Computed values

HSE06 predicts that In2S6Ta3 (R32) (remark: doubtful: it relaxed to a cell whose proportions differ from the given one's by over 8%) has a near-Fermi-level density of states (DOS, window half-width ≈ 0.4 eV) of 0.207 states/eV per atom.
vdW-DF predicts that BaIn8Ir2Rh4Sr (P2/m) has a near-Fermi-level density of states (DOS, window half-width ≈ 0.4 eV) of 0.536 states/eV per atom.
HSE06 predicts that As2La8S3Sb3 (C2/m) has a near-Fermi-level density of states (DOS, window half-width ≈ 0.4 eV) of 0.301 states/eV per atom.
TASK gives Ba2CoO6P (Fm-3m) (FM) a near-Fermi-level density of states (DOS, window half-width ≈ 0.4 eV) of 0.351 states/eV per atom, a spin polarization P close to the Fermi level of -99.53 % and a maximum site-projected spin moment of 2.947 μB.
PBEsol predicts that GaLaY3Zn3 (R-3m) (50% unlike-species pairs, R-3m ordering) has a near-Fermi-level density of states (DOS, window half-width ≈ 0.4 eV) of 0.853 states/eV per atom, a shear modulus (VRH average) of 31.85 GPa, a VRH Young's modulus of 81.82 GPa, a maximum zone-centre phonon frequency ω_max of the modelled cell of 165.1 cm-1, an energy difference ΔE with respect to the R3m arrangement having 50% dissimilar-atom pairs of -3.633 meV per atom and a VRH Poisson's ratio of 0.284.
r2SCAN predicts that Pd10SeS7 (P1) (-1% uniaxial strain along [010]) has a near-Fermi-level density of states (DOS, window half-width ≈ 0.4 eV) of 0.417 states/eV per atom, a ΔE vs. the undeformed cell of 0.499 meV per atom and a tension-positive uniaxial stress of -0.930 GPa.
r2SCAN predicts that LaO4Y2 (Cmcm) (biaxially strained by -1.5% in the (001) plane) (remark: doubtful: the average over energy may be far from the value at the Fermi level itself, and can even change the other way) has a near-Fermi-level density of states (DOS, window half-width ≈ 0.4 eV) of 0.196 states/eV per atom.
PBEsol gives C3Fe6N2 (R-3m) a near-Fermi-level density of states (DOS, window half-width ≈ 0.4 eV) of 0.802 states/eV per atom.